We ran r2SCAN on Zn12(NH2)12ClF11 (space group Cm) and found that its ρ_calc is 2.71 g/cc, its decomposition energy ΔE_d (compound minus competing phases) is 24 meV atom⁻¹ and its energy of cohesion is 3.36 eV per atom.

When Ti4Zr5 (space group P6/mmm) is calculated with r2SCAN, the calculated electronic band gap is 0.0 eV.

We ran r2SCAN on Ag3Au2Fe3 (space group P4/mmm) and found that its mean atomic volume is 15 Å³ per atom.

When Pb2Bi2O7 (space group Cc) is calculated with r2SCAN, the net spin moment is 0.0 μB/atom.

When Hf2SiV3 (space group P6_3/mmc) (nonmagnetic calculation) is calculated with r2SCAN, the ΔE_f is -0.3 eV per atom.

We ran r2SCAN+rVV10 on AuSbTe (space group C2/c) and found that its ρ_calc is 9.06 g/cc, its decomposition energy ΔE_d (compound minus competing phases) is -35 meV atom⁻¹ and its energy of cohesion is 3.12 eV per atom.

When GeK7O8P (space group P2_1) is calculated with HSE06, the ΔE_f is -1.9 eV per atom.

When SrTi2O5 (space group C2) is calculated with HSE06, the calculated electronic band gap is 3.5 eV.